{"compound": "homogeneous gas-phase protolytic reaction between BCl2OCH3 and CH3OH producing BCl(OCH3)2 and HCl", "method": "PW6B95-D3(BJ)//ωB97X-D3(BJ)", "heat of reaction ΔH at 298 K [kJ mol⁻¹]": -54.1}
{"compound": "surface-hydroxylated m-ZrO2(-111) (4.5 OH_br/nm²)", "system": "N atom (in C2H6NZr; bonded to 2 C and Zr) of the adsorbed product of the step O-H* + (O)2Zr(NMe2)2* → (O)3Zr(NMe2)* + HNMe2 (earlier: Zr(NMe2)4 binds at O-H and loses NMe2 as HNMe2, then the grafted group loses NMe2 as HNMe2 to another O-H), adsorbed at an areal density of 0.75/nm²", "method": "PBEsol ΔSCF on r2SCAN+rVV10 geometries", "remark": "its lab check passed, but had no case like this; the product may have lower forms", "N 1s core-level binding energy (CLBE, from the surface's pre-adsorption vacuum level, aligned to one measured peak) [eV]": 402.15}
{"compound": "Ga-Zn-O in the amorphous phase (Ga:Zn at. ratio 1:5)", "system": "Zn atom (bonded to 4 O; 2.94 Å from the defect) at interstitial H (charge -1; as a hydroxyl; nearest metals Zn at 2.4 Å, Ga at 2.4 Å, Zn at 2.5 Å, Zn at 2.7 Å and Zn at 2.7 Å)", "method": "LAK on r2SCAN geometries", "remark": "such values missed their lab check; a learned potential made the glass; metals trap two of the electrons, and in HSE06 such forms are almost never as stable as charge +1; includes a lasting rearrangement of the glass", "C_Q(⁶⁷Zn) [MHz]": 32.4}
{"compound": "silver", "space_group": "#225", "system": "substitutional Si atom", "method": "DFT-r2SCAN", "q_Bader(Si) [e]": 0.00, "atomic magnetic moment of silicon [μB]": 0, "minimum Si-Ag distance [Å]": 2.87}
{"compound": "diamond cubic Si", "space_group": "Fd-3m", "system": "Al on Si's site next to interstitial Cr, net spin 4 μB at charge +1 and 5 μB at charge 0", "method": "DD-r2SCAN", "remark": "such values missed their lab check", "relaxation energy in charge state +1, from the equilibrium geometry of charge state 0 [eV]": 0.06, "HR factor, q = +1, starting at the q = 0 geometry": 2.5, "ħΩ (charge +1, +1/0 configuration coordinate) [meV]": 23, "relaxation energy in charge state 0, from the equilibrium geometry of charge state +1 [eV]": 0.07, "HR factor, q = 0, starting at the q = +1 geometry": 2.8, "ħΩ (charge 0, +1/0 configuration coordinate) [meV]": 24}
{"compound": "(101) face of alpha-cristobalite SiO2 carrying 4.9 hydroxyls per square nanometre as single silanols", "system": "C atom (in C12H21O5Ti; bonded to 3 H and C; C-C 1.51 Å; one of 4 alike) of the adsorbed product of the step O-Ti(C5Me5)(OMe)2* + O3 → O-Ti(OMe)2(C5Me5O3)* (earlier: Ti(C5Me5)(OMe)3 binds at O-H and loses OMe as MeOH), adsorbed at an areal density of 0.61/nm²", "method": "PBEsol ΔSCF on r2SCAN+rVV10 geometries", "remark": "its lab check passed, but had no case like this; the product may have lower forms", "C 1s core-level binding energy (CLBE, from the surface's pre-adsorption vacuum level, aligned to one measured peak) [eV]": 290.17}
{"compound": "titanium disilicide", "space_group": "#63", "system": "boron trapped by the titanium vacancy, B with 3 Si and 3 Ti neighbours, host Si off its lattice sites, vacancy formation included, μ_B from α-rhombohedral B, μ_Ti from elemental Ti", "method": "RPBE on rescaled r2SCAN geometries", "remark": "not checked against measurements", "solution energy E_sol excluding zero-point energy [eV]": 3.96}
{"compound": "ferroelectric orthorhombic hafnium oxide", "system": "substitutional Si impurity at the Hf site, spin magnetic moments of 0 and 1 μB in charge states 0 and -1, respectively, metastable in charge state 0", "method": "DFT-HSE06", "remark": "from an extrapolated curve; such barriers missed their lab check, and real ones can be far lower", "classical electron-capture energy barrier from the crossing of the configuration-coordinate curves, initial charge 0 [eV]": 0.07, "Marcus barrier for electron capture in charge state 0 [eV]": 0.07, "Marcus barrier for hole capture in charge state -1 [eV]": 1.25}
{"compound": "In-Ga-O in the amorphous phase (In:Ga at. ratio 1:5)", "system": "O atom (bonded to 4 Ga; 2.75 Å from the defect) at an O vacancy holding one H (charge +1; as H on metal; the missing O was bonded to 1 In and 2 Ga; nearest metals Ga at 1.6 Å, In at 2.3 Å, Ga at 2.7 Å, Ga at 2.9 Å and Ga at 3.2 Å)", "method": "LAK on r2SCAN geometries", "remark": "such values missed their lab check; a learned potential made the glass; includes a lasting rearrangement of the glass", "¹⁷O quadrupolar coupling constant C_Q [MHz]": -3.07}
{"compound": "Si0.5Ge0.5(100) with each Si–Ge dimer capped by OH at Si and H at Ge, alternating sides along the row", "system": "etch step (*GeH)(*Si)2Si(OH) + HBr(g) → (*GeH)(*Si)2SiBr + H2O(g) (HBr replacing OH), silicon atom with starting bonds of 1.66 Å to oxygen, 2.35 and 2.36 Å to silicon and 2.47 Å to germanium, losing the 1.66 Å bond, 1.22 nm² simulation cell", "method": "rev-vdW-DF2//r2SCAN+rVV10", "remark": "not checked against measurements; one random arrangement of the alloy", "E_ads of the reactant (negative if bound) [eV]": -0.45, "net energy change from isolated reactants to isolated products [eV]": -0.35, "ΔE_rxn from isolated reactants to adsorbed products (before desorption) [eV]": -0.72, "desorption energy of the gas-phase product [eV]": 0.37}
{"compound": "ruthenium aluminide", "space_group": "#221", "system": "tin atoms randomly occupying aluminum lattice sites, defect-to-lattice-site ratio 11.8:100, corresponding to 24% of the aluminum positions", "method": "DFT-PBEsol", "atomic RMSD from ideal lattice sites [Å]": 0.05, "peak principal strain w.r.t. the perfect crystal of equal volume, any cell, error up to 2 percentage points [%]": 0.1}
{"compound": "amorphous Ga-Zn oxide (Ga:Zn = 5:1)", "system": "Ga atom (bonded to 4 O; 2.93 Å from the defect) at an O vacancy (charge +2; the missing O was bonded to 2 Ga and 1 Zn; nearest metals Ga at 2.1 Å, Ga at 2.5 Å, Zn at 2.6 Å, Ga at 2.9 Å and Ga at 3.3 Å)", "method": "LAK on r2SCAN geometries", "remark": "such values missed their lab check; a learned potential made the glass; includes a lasting rearrangement of the glass", "⁷¹Ga quadrupolar coupling constant C_Q [MHz]": 12.9}
{"compound": "intermetallic AuAl", "space_group": "#11", "system": "pair made of the Al vacancy and N at an interstitial site, vacancy at the Al 2e site (NN Au at 2.61 Å), cell angle β = 92°", "method": "r2SCAN + defect scattering theory", "remark": "not checked against measurements; a host atom left its site as it relaxed; may depend on the cell's size; only metastable, as the same atoms are lower as a pair", "isotropic average of the dilute-limit defect resistivity per at.% [μΩ cm per at.%]": 33.4, "dilute-limit defect resistivity per at.% for current along a [μΩ cm per at.%]": 50.4, "dρ_0,b/dc (c → 0) [μΩ cm per at.%]": 31.8, "residual resistivity increase per at.% of defects along [001], dilute limit [μΩ cm per at.%]": 18.1}
{"compound": "*CH2N → *HCN + *H over Pt(111)", "method": "harmonic transition-state theory on rev-vdW-DF2", "remark": "this method missed its lab check on barriers", "200 °C forward rate constant, log10(k/s⁻¹)": 2.5, "300 °C forward rate constant, log10(k/s⁻¹)": 4.4, "400 °C forward rate constant, log10(k/s⁻¹)": 5.8, "log10(k_rev/s⁻¹) at 300 °C, per site at unit coverages": 3.8}
{"compound": "Si–H hydrolysis of Si(OH)3-H (aqueous, H3PO4-assisted)", "system": "3 additional explicit water molecules, 1 M etchant, associative mechanism", "method": "r2SCAN-D4/SMD//B3LYP-D4", "remark": "this method missed its lab check; in ωB97M-V/SMD it lies below a neighboring minimum, so is no barrier from that side", "ΔG‡(TS1) vs. separated reactants (Si–O formation, 25 °C) [kJ mol⁻¹]": 57.0}
{"compound": "CH3CH2CH3 on Co/Si-terminated CoSi2(110)", "method": "r2SCAN+rVV10//rev-vdW-DF2", "remark": "the same calculation in rev-vdW-DF2 missed its lab check", "adsorption energy E_ads (negative = bound) [eV]": -0.43, "E_form using CH4 gas and H2 gas as references [eV]": 1.08}
{"compound": "4H-SiC (P63mc) with Pb on 6.25% of the Si sites (3.0×10²¹ cm⁻³)", "system": "periodic array of neutral dopants, site beside 4 C (hexagonal), at the undoped r2SCAN lattice, site symmetry 3m, no spin-orbit coupling", "method": "DFT-r2SCAN", "remark": "not checked against measurements; another form is close in energy, and other methods may prefer it; the valence band edge is ill-defined", "shift caused by doping in the lowest of the levels split from the top of the valence band [eV]": -0.358, "spectral weight carried by the lowest component of the split valence band maximum [%]": 42, "doping shift ΔE_v of the second-lowest-energy component of the split VB edge [eV]": 0.315, "SW of the 2nd-lowest VBM sublevel [%]": 49}
{"compound": "adsorbate-free β-Si3N4(10-10)", "system": "etch step HBr(g) → Br (on 1 Si) + H (on 1 N) (HBr splitting its H-Br bond, starting over Si and N), in-plane cell area of 1.32 nm²", "method": "rev-vdW-DF2//r2SCAN+rVV10", "remark": "not checked against measurements", "E_ads of the reactant (negative if bound) [eV]": -0.70, "energy of reaction (infinitely separated reactants to product) [eV]": -2.03}
{"compound": "4H-SiC", "space_group": "P63mc", "system": "As on Si's site next to Cl on C's site, 4H polytype, charge +2, Cs symmetry", "method": "HSE06 at r2SCAN's lattice", "average Cl–Si bond length over 3 bonds to the defect Cl [Å]": 2.242}
{"compound": "Nb4N3", "space_group": "I4/mmm", "system": "Bi on N's site, the lowest of the inequivalent sites", "method": "DFT-r2SCAN", "remark": "not checked against measurements", "dissolution energy of Bi with bulk Bi and N2 as reference states [eV]": 11.20}
{"compound": "ordered Hf0.5Zr0.5O2", "space_group": "#7", "system": "pair made of a substitutional Y impurity at the Hf site and a substitutional C impurity at the O site, ordered phase of the alloy, minimum-energy defect configuration at each q", "method": "DFT-HSE06", "remark": "not checked against measurements", "formation enthalpy change ΔH_f of the defect (q = -1, E_F = E_VBM) at -1.5% hydrostatic volumetric strain [meV]": 219, "formation enthalpy change ΔH_f of the defect (q = -1, E_F = E_VBM) at +1.5% hydrostatic volumetric strain [meV]": -205, "formation enthalpy change of the defect in charge state -1 with -2% equibiaxial strain in the (001) plane, Fermi energy at the valence-band edge [meV]": 165, "change in defect formation energy at -1% strain under uniaxial stress along [100], charge state -1, Fermi level at the VBM [meV]": 53, "change in defect formation energy at +1% strain under uniaxial stress along [100], charge state -1, Fermi level at the VBM [meV]": -49}
{"compound": "cubic scandium oxide", "space_group": "#206", "system": "pair made of H at an interstitial site and the O vacancy, charge -1, atom: O with 4 Sc at 2.02 to 2.12 Å, 2.3 Å from the defect", "method": "r2SCAN ΔSCF", "remark": "such values missed their lab check", "change in oxygen 1s binding energy from its perfect-crystal value [eV]": -0.43, "initial-state term of ΔE_B(O 1s) (defective minus perfect crystal) [eV]": -0.39, "final-state relaxation contribution to the O 1s BE shift from the perfect-lattice value [eV]": -0.04}
{"compound": "the gas-phase dissociative ionization e⁻ + MoCpCl2 → MoCpCl + Cl⁺ + 2 e⁻", "method": "CCSD(T)//ωB97X-D3(BJ)", "remark": "not checked against measurements", "minimum energy thermochemically required for the reaction at 0 K [eV]": 16.73}
{"compound": "dissociative electron ionisation of isolated Pt(CO)3(PH3) (products: Pt(CO)2(PH3), CO⁺, 2 e⁻)", "method": "CCSD(T)//ωB97X-D3(BJ)", "remark": "not checked against measurements", "minimum energy thermochemically required for the reaction at 0 K [eV]": 14.64}